When InAl2N3 (P3m1) (+3% biaxial strain in the (0001) plane) is calculated with HSE06 hybrid DFT, the calculated VBM–CBM gap is 2.4 eV.
When berndtite (SnS₂) (P-3m1, #164) is calculated with B3LYP, the calculated VBM–CBM gap is 2.4 eV. In the lab, SnS2 (P-3m1) shows a band gap of 2.1 eV (berndtite).
We ran DFT (PBEsol) on rhombohedral SnCaN₂ (R-3m, #166) and found that its minimum optical phonon frequency ω_min at the Γ point (imaginary modes negative) is 76.61 1/cm.
When trigonal AlBN₂ (P3m1, #156) (under biaxial strain of +1.2% in the (10-10) plane) is calculated with DFT (PBE), the calculated minimum direct band gap is 4.688 eV.